Computed values

r²SCAN+rVV10 gives an N atom (bonded to 2 C and Hf; one of 3 alike) of intact adsorbed Hf(NEtMe)4 on α-cristobalite SiO2(101) with 4.9 F per nm² (coverage 0.61 per nm²) a shortest N-C bond distance of 1.45 Å, a d<sub>max</sub>(N–C) of 1.46 Å, a N–Hf bond length of 2.03 Å and a height above the topmost non-hydrogen atom of the adsorbate-free surface of 2.7 Å.
r²SCAN+rVV10 predicts that an N atom (in C6H16NSi; bonded to 2 C and Si, and to Al of the surface) of the adsorbed product of the step SiH3* → SiH2* + H* (earlier: SiH3(NiPr2) dissociates at its bond to NiPr2) on clean α-Al<sub>2</sub>O<sub>3</sub>(0001) surface (coverage 0.73 × 10¹⁴ cm⁻²) (remark: the product may have lower forms) has a shortest N-C bond distance of 1.51 Å, a d<sub>max</sub>(N–C) of 1.52 Å, a N–Si bond length of 2.10 Å, a d(N–Al_surf) of 1.91 Å and a height above the topmost non-hydrogen atom of the adsorbate-free surface of 2.2 Å.
r²SCAN+rVV10 predicts that an N atom (bonded to 3 C, and to Zr of the surface) of intact adsorbed NEt3 on hydroxyl-covered monoclinic ZrO<sub>2</sub>(-111) with a bridging OH density of 4.5 × 10¹⁴ cm⁻² (coverage 0.75 × 10¹⁴ cm⁻²) has a shortest N-C bond distance of 1.47 Å, a d<sub>max</sub>(N–C) of 1.48 Å, a d(N–Zr_surf) of 2.81 Å and a height above the topmost non-hydrogen atom of the adsorbate-free surface of 1.3 Å.
r²SCAN+rVV10 predicts that an N atom (in C2H6N; bonded to 2 C, and to 2 Ta of the surface) of the adsorbed product of the step Hf(NMe2)4 → Hf(NMe2)3* + NMe2* on clean Ta(110) surface (coverage 0.81 × 10¹⁴ cm⁻²) (remark: the product may have lower forms) has a shortest N-C bond distance of 1.47 Å, a d<sub>max</sub>(N–C) of 1.48 Å, a closest N–Ta contact distance to the surface of 2.24 Å, a longest N–Ta bond length to the surface of 2.25 Å and a height above the topmost non-hydrogen atom of the adsorbate-free surface of 1.9 Å.